DFT results

Q: What does r2SCAN + spin-orbit coupling give for Ag2HgSiSe2S2 (space group C2) (remark: The undoped crystal's own electrons and holes change the coefficient by 10 μV/K or more up to 10¹⁸ per cm³ at 600 K and up to 10¹⁹ at 900 K, and the second set's often at heavier doping and lower temperature too. Those values, of which some even have their sign reversed, hang on the gap, and on giving electrons and holes the same relaxation time. r2SCAN usually makes a gap too narrow. HSE06 gives these bands a gap of 1.25 eV)?
A: The ni(600 K) is 7.2e+16 cm⁻³ and the ni(900 K) is 1.1e+18 cm⁻³.